First-principles data

the Zr2RuGa3 (10-10) surface (space group P63/mmc) (film thickness 13.5 Å) was studied in PET-OMat-S (machine-learned potential), where its surface energy equals 1.37 J/m2.